Calculated properties

Calculations on a free-standing [110] nanowire (d = 0.95 nm) of ScAl2 in Fd-3m, no. 227 (modeled as a periodic Al14Sc7 cell of 21 atoms) with PBEsol on rescaled r2SCAN geometries (remark: the density wasn't fully converged) yield a Fermi-level DOS per atom of 1.37 states/(eV atom).
With r2SCAN, we obtain for an O atom (bonded to 2 Ga and 1 Zn at 1.83 to 2.01 Å) (the lower in coupling of 2 such) in amorphous ternary oxide containing gallium and zinc in a mole ratio of 2 to 1 (defect-free quenched configuration #8) (remark: such values missed their lab check; a learned potential made the glass) a ¹⁷O QCC (C_Q) of 5.00 MHz and an EFG tensor asymmetry of 0.89.
With HSE06 ΔSCF on r2SCAN+rVV10 geometries, we obtain for a surface N atom (bonded to 2 H and Si, and to Zr of the adsorbate; donating an H bond to N; level with the adsorbate-free surface's top heavy atom; one of 2 alike) beside intact adsorbed ZrCl4 on NH2- and NH-covered beta-phase Si3N4(10-10) (4.5 and 4.5 per nm², respectively) (at a coverage of 0.76/nm²) (remark: its lab check passed, but had no case like this) a BE(N 1s) relative to E_vac of the surface prior to adsorption (single-line experimental calibration) of 402.80 eV and a ΔEB(N 1s) relative to the substrate line of 1.40 eV.
Calculations on the point defect Os_Hf in monoclinic HfO2 (charge 0, spin 1, about C1 symmetry, nucleus: Hf with 7 O at 2.04 to 2.22 Å, 3.17 Å from the atom with the most spin) with PBEsol on HSE06 geometries yield a Voronoi atomic spin population ρ of 0.004 electrons.
Calculations on diffusion of interstitial germanium in Ta4N5 in I4/m, no. 87 with PBEsol on r2SCAN geometries (remark: not checked against measurements; a lower path may be missing) yield a migration energy along [001] of 3.99 eV, an upper limit on the migration energy for diffusion in all three dimensions of 5.07 eV and a dissolution energy of Ge at the rate-limiting saddle point (reference: bulk germanium) of 8.29 eV.
With LDA, we obtain for an AbbA BaaB bilayer of GaSe-type Ga2SSe with an S/S interface, atomic planes Se-Ga-Ga-S-S-Ga-Ga-Se from the bottom (stacking listed bottom to top, anions in uppercase) (remark: not checked against measurements) a vertical distance between the nearest atomic planes of adjacent layers of 3.031 Å, an interlayer shear phonon frequency with the layers treated as rigid of 14.9 cm-1 and a wavenumber of the rigid-layer breathing mode of 28.2 cm-1.
With r2SCAN+rVV10//rev-vdW-DF2, we obtain for SiH2Cl2 on Mo3Si(110) with Si termination and an F precoverage of 14.8 per nm² (surface cell area 1.35 nm²) (remark: the same calculation in rev-vdW-DF2 missed its lab check on clean surfaces; the surface itself rearranges; the layer rearranges into a lower form than its reference; it may split as it lands; an adsorbed state may be short-lived; may include a further rebuilding of the surface; it binds differently on the clean surface) a change in E_ads with respect to the pristine surface (positive = less strongly bound) of 1.32 eV.
With r2SCAN, we obtain for interstitial O at the Σ3 (112)[1-10] symmetric tilt grain boundary in diamond-cubic Si (most stable interstitial site, charge 0, one solute atom per 1.45 nm²) (remark: not checked against measurements) a solute segregation energy, referenced to an interstitial site in bulk Si (negative values favour segregation) of -0.77 eV.
With r2SCAN+rVV10//rev-vdW-DF2, we obtain for the reaction Al(dmap)I2* → Al(dmap)I* + I* on Al-terminated NiAl(100) (dmap: 1-dimethylamino-2-propoxide) (remark: the same calculation in rev-vdW-DF2 missed its lab check; no saddle, as the path falls straight to the products) a maximum energy along the proposed reaction path, relative to the adsorbed reactant of 0.05 eV and an energy of the highest point on the proposed path relative to the gas-phase reactant of -3.03 eV.
Calculations on an O atom (bonded to 3 Ga; 2.86 Å from the defect) at interstitial H (charge -1; as a hydroxyl; nearest metals Ga at 2.4 Å, Ga at 2.6 Å, Ga at 2.7 Å, Ga at 2.7 Å and Ga at 2.8 Å) in amorphous ternary oxide containing indium and gallium in a mole ratio of 1 to 5 with r2SCAN (remark: not checked against measurements; a learned potential made the glass; metals trap two of the electrons, and in HSE06 such forms are almost never as stable as charge +1; without the cell's charged background, about 0.2 eV higher per unit of positive charge; with the core hole its sign may differ) yield an initial-state contribution to the O 1s binding energy shift from the average over O atoms in the defect-free film of 0.32 eV and an initial-state ΔBE(O 1s) vs. the same atom without the defect of -0.14 eV.
With harmonic transition-state theory on RPBE//rev-vdW-DF2, we obtain for the reaction C2H4* → 2 CH2* on Al/Cu-terminated θ-CuAl2(101) (remark: the saddle has no imaginary mode on a rigid slab) a decadic logarithm of the forward rate coefficient in s⁻¹ at 200 °C of 3.9, a decadic logarithm of the forward rate coefficient in s⁻¹ at 300 °C of 5.5, a decadic logarithm of the forward rate coefficient in s⁻¹ at 400 °C of 6.6, a log10 kb (s⁻¹ per site, unit coverages) at 300 °C of 8.3 and a log10 of the fraction of gas-phase collisions with the surface that lead to reaction at 300 °C of -12.0.
With r2SCAN, we obtain for diffusion of interstitial beryllium in Mo2C in Pbcn, no. 60 (cell edges ordered a < c < b) a QTAIM charge of Be in the ground-state configuration of 1.09 e, a μ(Be) in the lowest-energy state of 0 Bohr magnetons, a relaxation volume Ω_rel of the lowest-energy state of 7.0 Å³, a d_min(Be-C) in the lowest-energy configuration of 1.98 Å and a d_min(Be-Mo) in the lowest-energy configuration of 2.19 Å.
Calculations on the band of the Mo-O stretch of O bonded to Mo and Si (mixed with the Si-O stretch of O bonded to Mo and Si; one mode per cell) at the reacting site before the step O-MoCl4* + SiH4 → O-MoHCl3* + SiH3Cl (earlier: MoCl5 binds at O-H and loses Cl as HCl) on (101) surface of α-cristobalite SiO2 with 4.9 Q³ silanols/nm² (cell area 1.6 nm²) with PBEsol yield a mean internuclear distance r of the bonds taking part in the stretch of 1.792 Å.
Calculations on a vanadium atom occupying a boron lattice site in BN in F-43m, no. 216 (charge +2, atom: B with 4 N at 1.53 to 1.59 Å, 2.6 Å from the defect) with HSE06 ΔSCF on r2SCAN geometries (remark: such values missed their lab check, which had only other elements) yield a B 1s core-level binding energy shift from the defect-free crystal of 1.58 eV.
Calculations on the reaction Mg(NH2)* + F* + NH3(g) → Mg(NH2)2* + HF(g) at a top Mg atom (originally bonded to 5 F) on MgF2(110) slab (1.58 nm² surface cell) with rev-vdW-DF2//r2SCAN+rVV10 (remark: not checked against measurements; a state may be metastable) yield a ΔE of ligand uptake of 1.81 eV.
Calculations on the reaction Hacac* → acac* + H* on Al-terminated Ni2Al3(10-11) (Hacac: acetylacetone (enol), acac: acetylacetonate) with optB88-vdW//rev-vdW-DF2 (remark: the same calculation in rev-vdW-DF2 missed its lab check) yield a reaction barrier measured from the adsorbed reactant of 1.14 eV and an apparent activation energy relative to the gas-phase reactant of -1.83 eV.